First-principles data

Crystal; Space group; experimental value; Functional; Remark; Result
CuNb2O6; Pbcn; -; r²SCAN; -; calculated minimum direct band gap 1.45 eV
TaZrBaKO6; F-43m; -; HSE06; -; calculated minimum direct band gap 4.14 eV
BeMgTe2; Pna21; -; HSE06; -; "calculated minimum direct band gap 3.24 eV; calculated density 4.35 g/cc; formation energy ΔEcp relative to the most competing phases 38 meV/atom"
Ge3Sb2Se6; C2/m; -; r²SCAN+D4; -; calculated minimum direct band gap 0.85 eV
ZrPtSn; F-43m; -; HSE06; -; calculated minimum direct band gap 2.17 eV
K2N2O5; Pmc21; -; HSE06; -; calculated minimum direct band gap 4.07 eV
Bi2PbO4; Pcc2; -; HSE06; -; calculated minimum direct band gap 2.51 eV
ordered GaSe0.5S0.5; R3m; -; HSE06; -; "calculated minimum direct band gap 2.36 eV; calculated band gap with SOC 2.31 eV"
KCdZn2B2O6F; P-31c; -; r²SCAN; -; calculated minimum direct band gap 3.77 eV
PbCa4S5; I4/m; -; HSE06; -; "calculated minimum direct band gap 2.99 eV; calculated band gap with SOC 2.37 eV"
monoclinic holmium sesquioxide; -; Ho2O3 (Ia-3): band gap 5.3 eV; HSE06; 4f levels left out; calculated minimum direct band gap 5.84 eV
ThCu2RaS4; Cm; -; HSE06; -; "calculated minimum direct band gap 2.48 eV; calculated band gap with SOC 2.32 eV"
double perovskite La2LiSbO6; -; -; HSE06; -; "calculated minimum direct band gap 6.34 eV; calculated density 6.47 g/cc; formation energy ΔEcp relative to the most competing phases -4 meV/atom"
TiMnF8; C2/m; -; HSE06; -; calculated minimum direct band gap 3.76 eV
ZrTa2O7; Cm; -; HSE06; -; "calculated minimum direct band gap 4.65 eV; calculated band gap with SOC 4.44 eV"
TiZr2Sr4O8Se2; Pc; -; HSE06; -; "calculated minimum direct band gap 2.74 eV; calculated band gap with SOC 2.58 eV"